First-principles data

DFT-r2SCAN gives S<sub>P</sub> (next to 1 Al and 3 Ga) in trigonal Ga<sub>2</sub>AlP<sub>2</sub>As (P3m1) (1 in 8) a cell length a of 3.934 Å, a c lattice constant of 9.522 Å, a doped-site bond distance d<sub>avg</sub>, averaged over the 4 nearest neighbours of 2.467 Å and a relative change in volume per atom of 0.794 %.